Calculated properties

TeSeO4 (Ima2) was studied in r2SCANh, where its formation energy per atom equals -0.87 eV atom⁻¹.
SiB2O5 (P4122) (no spin) was studied in r2SCAN+rVV10, where its formation energy per atom equals -2.70 eV atom⁻¹.
Mo3N4 (C2/m) was studied in r2SCAN+rVV10, where its formation energy per atom equals -0.62 eV atom⁻¹.
Within r2SCAN+rVV10, Y2BiO5 (P21/c) is found to have a formation energy per atom of -2.92 eV atom⁻¹.
Within r2SCAN+rVV10, Sn3MoO6 (Pc) is found to have a formation energy per atom of -1.79 eV atom⁻¹.
scandium carbodiimide (Sc2(CN2)3) (R-3c) was studied in r²SCAN, where its formation energy per atom equals -0.86 eV atom⁻¹.
ZrSeF2 (I-4m2) was studied in r2SCAN+rVV10, where its formation energy per atom equals -2.97 eV atom⁻¹.
GaGe2 (P-3m1) was studied in r²SCAN, where its formation energy per atom equals 0.03 eV atom⁻¹.
Within r2SCAN+rVV10, HfSn2O6 (Pbcn) is found to have a formation energy per atom of -2.56 eV atom⁻¹.
SrW5Si3 (I4/mmm) was studied in r²SCAN, where its formation energy per atom equals -0.07 eV atom⁻¹.
Within r2SCAN+rVV10, Ag2PtMoTe6 (P21/m) is found to have a formation energy per atom of -0.11 eV atom⁻¹.
K3CoFe3O8 (P1) was studied in HSE, where its formation energy per atom equals -1.61 eV atom⁻¹.
Fe2GeO5 (I41/amd) was studied in r²SCAN, where its formation energy per atom equals -1.63 eV atom⁻¹.
TaNF2 (Pbca) was studied in r2SCAN+rVV10, where its formation energy per atom equals -2.61 eV atom⁻¹.
NiCoSe4 (Pnma) was studied in r²SCAN, where its formation energy per atom equals -0.29 eV atom⁻¹.
BiScIrO6 (P21212) was studied in r2SCAN+rVV10, where its formation energy per atom equals -1.82 eV atom⁻¹.
Mo13P3N12 (P-62m) (non-spin-polarized) was studied in r2SCAN+rVV10, where its formation energy per atom equals -0.54 eV atom⁻¹.
Within HSE, KBi2ScTiOs2O12 (P1) is found to have a formation energy per atom of -1.75 eV atom⁻¹.
Within r2SCAN+rVV10, YRu3P4 (P-6m2) is found to have a formation energy per atom of -0.66 eV atom⁻¹.
Within r²SCAN, Ba3Ti3H2O6 (Cmcm) is found to have a formation energy per atom of -2.58 eV atom⁻¹.
Within r²SCAN, SrZr2O5 (Cmcm) is found to have a formation energy per atom of -3.54 eV atom⁻¹.
Mn5PtAs2 (Pmm2) was studied in r2SCAN+rVV10, where its formation energy per atom equals -0.44 eV atom⁻¹.
HoTi2Al (Cmcm) was studied in r²SCAN, where its formation energy per atom equals -0.19 eV atom⁻¹.
Within r2SCAN+rVV10, ScCr3As3 (C2/m) is found to have a formation energy per atom of -0.49 eV atom⁻¹.